Computed values

With DFT (r2SCAN), we obtain for Y2PdIn8 (P4/mmm) an absorption of a small sphere in water (400 to 700 nm) of 13 μm²/μm³ and an absorption of a small sphere in water (700 to 1350 nm) of 3.8 μm²/μm³.

Calculations on C$_{10}$H$_{12}$S$_4$ (P-1) with r²SCAN+rVV10 yield a bulk modulus of 13 GPa.

Calculations on Na$_6$Fe$_2$(CO$_3$)$_4$(SO$_4$) (Fddd) with r²SCAN+U yield a mean Bader basin volume (Na) of 8.5 Å³, a mean Bader basin volume (Fe) of 9.9 Å³, a mean Bader basin volume (C) of 3.3 Å³, a mean Bader basin volume (S) of 3.5 Å³ and a mean Bader basin volume (O) of 15.4 Å³.

Calculations on Zr2TaC3 (I4/mmm) with DFT (r2SCAN) yield a nearest neighbours (Ta–C) of 2.23 Å and a nearest neighbours (Zr–C) of 2.29 Å.

Calculations on Zr$_2$TaPd$_9$ (P4/mmm) with DFT (r2SCAN) yield a mean Bader basin volume (Zr) of 12.5 Å³, a mean Bader basin volume (Ta) of 13.4 Å³ and a mean Bader basin volume (Pd) of 16.7 Å³.

Calculations on Ni$_5$SnB (P4/mmm) with DFT (r2SCAN) yield an interband ε2 (0.5 eV) of 54, an interband ε2 (0.75 eV) of 58, an interband ε2 (1 eV) of 46, an interband ε2 (1.25 eV) of 37, an interband ε2 (1.5 eV) of 29 and an interband ε2 (2 eV) of 26.

Calculations on La3Cu2Au (P-3m1) with DFT (r2SCAN) yield a states at Fermi level with spin-orbit coupling of 0.73 per eV per atom.

Calculations on TiWMn$_2$ (P4/mmm) with DFT (r2SCAN) yield an absorption of a small sphere in water (400 to 700 nm) of 6.7 μm²/μm³ and an absorption of a small sphere in water (700 to 1350 nm) of 1.9 μm²/μm³.

Calculations on FrCdAuS2 (Cmme) with r²SCAN+rVV10 yield an energy above hull of 0.0 meV/atom, a density of 7.00 g/cm³ and a formation energy with spin-orbit coupling of -0.850 eV/atom.

Calculations on Rb$_2$PmTbO$_4$ (P2/m) with r²SCAN shifted to the HSE06 gap (remark: 4f levels left out) yield an onset of direct absorption at 1 per μm of 5.01 eV, a computed onset above band gap of 0.14 eV, an onset of direct absorption at 10 per μm of 5.39 eV, a direct absorption at 589 nm of 0.00 per μm and an efficiency of an ideal solar cell 0.5 μm thick by direct absorption of 0.0 %.

With r²SCAN+U, we obtain for MgCr3(SO4)3(SeO4)3 (P1) a volume of 13.2 Å³/atom.

Calculations on TaNbAs$_2$ (Imm2) with DFT (r2SCAN) yield a shear modulus of 101 GPa, a Young's modulus of 255 GPa, a Poisson ratio of 0.26, a density of 10.1 g/cm³, a hydrostatic bulk modulus of 178 GPa and a universal anisotropy index of 0.51.